Crystal & System & Theory & Remark & Result \\
\hline
In-Ga-Zn oxide (amorphous, 2:1:2 metal atomic ratio) & O atom (neighbours Zn at 1.97 Å (which has 4 O), Zn at 2.04 Å (5 O), In at 2.11 Å (5 O), In at 2.18 Å (6 O)), defect-free quenched configuration #4 & r2SCAN ΔSCF & not checked against measurements; a learned potential made the glass & ΔBE(O 1s) relative to the O mean in the defect-free film 0.15 eV \\
bixbyite Y2O3 & F atom occupying an O lattice site (FO), net charge -1 e & DFT-r2SCAN & - & Bader charge on a single Y atom at 4.1 Å from the defect centre 2.20 e; Bader charge on a single O atom at 4.1 Å from the defect centre -1.48 e \\
the reaction acac* → CH3C(CH)O* + CH3CO* on Ir(111) & acac: acetylacetonate & rev-vdW-DF2 & this method missed its lab check & activation energy from the adsorbed reactant 0.39 eV \\
polar orthorhombic Pca2₁ HfO2 with an O vacancy at the 180° domain wall on (010) & with the tetragonal pattern reversed and the polar layers in register, which is locally Pbca, charge +2, defect at (0.25, 0.75, 0.25) of the non-polar parent's cell, 3-fold O site, one defect per 53 Å² of wall, wall moving with oxygen staying in its cation tetrahedron & r2SCAN on r2SCAN+rVV10 geometries & not checked against measurements & DW migration barrier, defect-free, same wall area 2.063 eV \\